First-principles data

compound	symmetry	method	net magnetic moment μ [μB/atom]
InAlF4	Pnma	DFT-r2SCAN	0.00